Computed values

Within r²SCAN+rVV10, orthorhombic K2MoOS3 (Pnma) is found to have an average Bader volume of K of 20.9 Å^3, an average Bader volume of Mo of 13.6 Å^3, an average Bader volume of O of 19.7 Å^3 and an average Bader volume of S of 33.6 Å^3.
Within r²SCAN+rVV10, 6R-TaS2 (R3m) is found to have an average Bader volume of Ta of 12.4 Å^3 and an average Bader volume of S of 22.9 Å^3.
Within r²SCAN+rVV10, monoclinic Cs2SiSe3 (C2/m) is found to have an average Bader volume of Cs of 39.7 Å^3, an average Bader volume of Si of 8.8 Å^3 and an average Bader volume of Se of 42.6 Å^3.
Within DFT (r2SCAN), tetragonal FeZnAl2 (P4/mmm) is found to have an average Bader volume of Fe of 19.6 Å^3, an average Bader volume of Zn of 17.2 Å^3 and an average Bader volume of Al of 8.0 Å^3.
cubic FeRuIrSi (F-43m) was studied in DFT (r2SCAN), where its average Bader volume of Fe equals 9.0 Å^3, its average Bader volume of Ru equals 15.0 Å^3, its average Bader volume of Ir equals 17.8 Å^3 and its average Bader volume of Si equals 9.9 Å^3.
Within DFT (r2SCAN), monoclinic Sr6PtAg2N (P2_1/c) is found to have an average Bader volume of Sr of 23.6 Å^3, an average Bader volume of Pt of 44.9 Å^3, an average Bader volume of Ag of 53.5 Å^3 and an average Bader volume of N of 23.6 Å^3.
Within r²SCAN+U+rVV10, rozenite (FeSO4·4H2O) is found to have an average Bader volume of Fe of 9.6 Å^3, an average Bader volume of H of 1.8 Å^3, an average Bader volume of S of 3.5 Å^3 and an average Bader volume of O of 15.9 Å^3.
Within r²SCAN+rVV10, monoclinic C8H7ClO2Ru (P2_1/c) is found to have an average Bader volume of Ru of 15.6 Å^3, an average Bader volume of H of 6.4 Å^3, an average Bader volume of C of 10.6 Å^3, an average Bader volume of O of 19.7 Å^3 and an average Bader volume of Cl of 30.5 Å^3.
orthorhombic BaPt5Ge2 (Immm) was studied in DFT (r2SCAN), where its average Bader volume of Ba equals 22.5 Å^3, its average Bader volume of Pt equals 19.8 Å^3 and its average Bader volume of Ge equals 12.8 Å^3.
monoclinic TiO (Pm) was studied in r²SCAN+U, where its average Bader volume of Ti equals 10.9 Å^3 and its average Bader volume of O equals 10.3 Å^3.
LaYCo2Ga2 (P-3m1) was studied in DFT (r2SCAN), where its average Bader volume of La equals 23.2 Å^3, its average Bader volume of Y equals 15.4 Å^3, its average Bader volume of Co equals 19.8 Å^3 and its average Bader volume of Ga equals 21.8 Å^3.
Within r²SCAN+rVV10, monoclinic TlSbO2 (C2/c) is found to have an average Bader volume of Tl of 28.3 Å^3, an average Bader volume of Sb of 22.7 Å^3 and an average Bader volume of O of 14.3 Å^3.
tetragonal Zr2Ru (P4/mmm) was studied in DFT (r2SCAN), where its average Bader volume of Zr equals 17.5 Å^3 and its average Bader volume of Ru equals 22.5 Å^3.
Within r²SCAN+U, InV3O8 (P1) is found to have an average Bader volume of In of 11.9 Å^3, an average Bader volume of V of 7.2 Å^3 and an average Bader volume of O of 14.1 Å^3.
EuAuAl6 (P4/mmm) was studied in DFT (r2SCAN), where its average Bader volume of Eu equals 21.0 Å^3, its average Bader volume of Au equals 37.7 Å^3 and its average Bader volume of Al equals 16.2 Å^3.
Within r²SCAN+U, MnSe3O9 (Cc) is found to have an average Bader volume of Mn of 10.4 Å^3, an average Bader volume of Se of 11.5 Å^3 and an average Bader volume of O of 17.2 Å^3.
Within DFT (r2SCAN), Li3Pb (Fm-3m) is found to have an average Bader volume of Li of 4.1 Å^3 and an average Bader volume of Pb of 61.8 Å^3.
orthorhombic SrCuSi2 (Pnma) was studied in DFT (r2SCAN), where its average Bader volume of Sr equals 18.3 Å^3, its average Bader volume of Cu equals 16.4 Å^3 and its average Bader volume of Si equals 21.8 Å^3.
Within DFT (r2SCAN), orthorhombic ZrCu6Al6 (Immm) is found to have an average Bader volume of Zr of 15.7 Å^3, an average Bader volume of Cu of 16.4 Å^3 and an average Bader volume of Al of 10.9 Å^3.
orthorhombic ordered Rb0.25K0.75F (Cmmm) was studied in DFT (r2SCAN), where its average Bader volume of Rb equals 25.2 Å^3, its average Bader volume of K equals 19.9 Å^3 and its average Bader volume of F equals 18.2 Å^3.
Within r²SCAN+U, monoclinic NaCo3(HAsO4)2(AsO4) (C2/c) is found to have an average Bader volume of Na of 8.6 Å^3, an average Bader volume of Co of 9.5 Å^3, an average Bader volume of H of 1.2 Å^3, an average Bader volume of As of 7.5 Å^3 and an average Bader volume of O of 14.2 Å^3.
Within r²SCAN+U, triclinic Na4MnSbO6 (P1) is found to have an average Bader volume of Na of 7.8 Å^3, an average Bader volume of Mn of 8.4 Å^3, an average Bader volume of Sb of 9.3 Å^3 and an average Bader volume of O of 14.8 Å^3.
Within r²SCAN+rVV10, monoclinic Tl3SbBr6 (P2_1/c) is found to have an average Bader volume of Tl of 31.6 Å^3, an average Bader volume of Sb of 20.3 Å^3 and an average Bader volume of Br of 37.8 Å^3.
RuRh2Pd2 (P-3m1) was studied in DFT (r2SCAN), where its average Bader volume of Ru equals 13.2 Å^3, its average Bader volume of Rh equals 14.0 Å^3 and its average Bader volume of Pd equals 14.8 Å^3.
Within DFT (r2SCAN), orthorhombic BaPd5Ga3 (Cmcm) is found to have an average Bader volume of Ba of 26.7 Å^3, an average Bader volume of Pd of 19.8 Å^3 and an average Bader volume of Ga of 14.9 Å^3.
Within r²SCAN+U, orthorhombic FeBO3 (Pnma) is found to have an average Bader volume of Fe of 7.6 Å^3, an average Bader volume of B of 1.4 Å^3 and an average Bader volume of O of 12.5 Å^3.
TlSi3As3 (Pbam) was studied in r²SCAN+rVV10, where its average Bader volume of Tl equals 30.9 Å^3, its average Bader volume of Si equals 15.6 Å^3 and its average Bader volume of As equals 31.3 Å^3.
orthorhombic MgTiNb (Cmme) was studied in DFT (r2SCAN), where its average Bader volume of Mg equals 14.5 Å^3, its average Bader volume of Ti equals 21.9 Å^3 and its average Bader volume of Nb equals 20.4 Å^3.
Within DFT (r2SCAN), orthorhombic V2IrPd3 (Pmm2) is found to have an average Bader volume of V of 9.8 Å^3, an average Bader volume of Ir of 17.7 Å^3 and an average Bader volume of Pd of 16.0 Å^3.
Within DFT (r2SCAN), Gd3CuSiS7 (P63) is found to have an average Bader volume of Gd of 16.6 Å^3, an average Bader volume of Cu of 12.7 Å^3, an average Bader volume of Si of 5.3 Å^3 and an average Bader volume of S of 25.5 Å^3.
Within DFT (r2SCAN), i-MAX Sc2Mo4Al3C3 is found to have an average Bader volume of Sc of 10.9 Å^3, an average Bader volume of Mo of 16.5 Å^3, an average Bader volume of Al of 16.6 Å^3 and an average Bader volume of C of 10.8 Å^3.
triclinic C23H30O9 (P1) was studied in r²SCAN+rVV10, where its average Bader volume of C equals 8.5 Å^3, its average Bader volume of H equals 6.4 Å^3 and its average Bader volume of O equals 15.9 Å^3.